Calculated properties

Task: estimate the optB88-vdW result for a neutral As antisite on the Zn site in SnZnAs₂ in R3m (28-atom simulation cell).
Answer: density of states within about 0.4 eV of the Fermi level 0.198 states/eV per atom

Task: estimate the PBEsol result for a neutral Al antisite on the Ga site in GaAlSc₂N₄ in P4/mmm (32-atom simulation cell).
Answer: calculated widest gap near the Fermi level 0.347 eV and calculated gap between filled and empty levels 0.347 eV